Hf2Nb4C3 (space group C2/m); DFT-r2SCAN; formation energy: -0.67 eV/atom
Ga2AlBP4 (space group P3m1), S substituting for P (next to 1 Al and 3 Ga), 1 in 16; DFT-HSE06; substitution energy: 0.58 eV
Ta2Si (space group I4/mcm), Cr substituting for Si, 1 in 8; DFT-PBEsol; density of states within about 0.4 eV of the Fermi level: 0.655 states/eV per atom
Zr5GaSn2 (space group C2/c), neutral Zr vacancy (15-fold site), 32-atom cell; DFT-PBEsol; density of states within about 0.4 eV of the Fermi level: 0.927 states/eV per atom
Pb8STe7 (space group P-1), neutral Te_Pb (site 4 of 4), vs. pure elements, 32 atoms/cell; r²SCAN+SOC (remark: doubtful: it includes the strain energy of another functional's geometry); formation energy: 1.62 eV
ScBr3, Te substituting for Br in a sheet, 1 in 24; r²SCAN+rVV10; net spin moment of the cell: 1 μB; largest spin moment on one atom: 0.594 μB
Hf5Si3 (space group P-31m), Sr_Hf (15-fold site), 1 in every 30 substituted; vdW-DF3-opt2; density of states within about 0.4 eV of the Fermi level: 0.507 states/eV per atom
AgHS (space group Aem2); DFT (LDA); computed band gap: 1.68 eV
Fr2Se3 (space group Cmc21), (110) surface, 6.5 Å film; r²SCAN+D3(BJ); electron affinity: 2.16 eV
MgZr2Ti (space group P4/mmm); DFT-r2SCAN; formation energy: 0.00 eV/atom
InBi (space group P4/nmm), Zr_In, 1 in every 16 substituted; DFT (LDA); density of states within about 0.4 eV of the Fermi level: 0.457 states/eV per atom
Y5RuCu4 (space group P4/mmm); BEEF-vdW (remark: doubtful: it includes the strain energy of another functional's geometry); formation energy: -0.30 eV/atom
W13Cr3 (space group Amm2); DFT-HSE06; density of states within about 0.4 eV of the Fermi level: 0.361 states/eV per atom
CsRbLi2Cd2Te4 (space group C222); DFT (LDA); electron effective mass: 0.15 m_e
HfSb (space group P213); DFT-r2SCAN; computed band gap: 0.00 eV
(010) Au6Ag2In surface (space group C2/m), 8.3 Å slab; DFT-HSE06 (remark: doubtful); density of states within about 0.2 eV of the Fermi level: 0.286 states/eV per atom